Simulation summary

NaCdSb (space group P4/nmm, No. 129) by HSE06 → calculated maximum gap around the Fermi energy 0.783 eV, calculated electronic gap between occupied and empty levels 0.783 eV
W$_3$MoS$_7$Se (space group Pm, No. 6) by GFN1-xTB (tight binding) (remark: doubtful: it relaxed to a cell whose proportions differ from the given one's by over 8%) → calculated maximum gap around the Fermi energy 1.267 eV, calculated electronic gap between occupied and empty levels 1.267 eV
hexagonal HgO, P atom occupying an O lattice site, substituted fraction x = 1/12 by PBEsol+D3(BJ) (remark: doubtful) → calculated maximum gap around the Fermi energy 0.341 eV; vs measured: undoped HgO (Pnma): band gap 2.2 eV
CsKSiH$_6$ (space group F$\bar{4}$3m, No. 216) by DD-PBE0 → calculated maximum gap around the Fermi energy 4.682 eV, calculated electronic gap between occupied and empty levels 4.682 eV